First-principles data

revTPSS run on Al4BP5 (#160) (remark: doubtful: it includes the strain energy of another functional's geometry) finished: enthalpy of formation = -0.38 eV atom⁻¹
DFT-r2SCAN run on half-Heusler CdNaAs finished: enthalpy of formation = -0.49 eV atom⁻¹
MS-B86bl run on Bi2MgSrK2 (#115) finished: enthalpy of formation = -0.55 eV atom⁻¹
DFT-r2SCAN run on FeFrF6 (#166) finished: enthalpy of formation = -2.38 eV atom⁻¹
PET-OMAD-S (machine-learned potential) run on SrCaZnAs2 (Cmc21) finished: enthalpy of formation = -1.01 eV atom⁻¹
DFT-r2SCAN run on CuAgBa2S4 (#123) finished: enthalpy of formation = -1.27 eV atom⁻¹
MACE-MPA-0 (machine-learned potential) run on CoFeCaP2 (#119) finished: enthalpy of formation = -0.86 eV atom⁻¹
WC run on Mg2PbS3 (P-3m1) finished: enthalpy of formation = -1.15 eV atom⁻¹